{"formula": "FeSi2Ti2", "sg": "P4/mbm, tetragonal", "case": "(100) facet, 12.0 Å film", "xc": "rev-vdW-DF2", "remark": "doubtful", "work function [eV]": 4.31}
{"formula": "Pd7V5", "sg": "C2/m, monoclinic", "xc": "MEAM (force field)", "remark": "without LO-TO splitting", "ω_max(Γ) [1/cm]": 261}